Formula; Symmetry; Functional; Remark; ΔE_mix vs. I41md Ga2SSe2 and I41md Al2SSe2 [meV/atom]
GaAl3S2Se4; Cm; PBEsol+D3(BJ); doubtful: it includes the strain energy of another functional's geometry; 1.945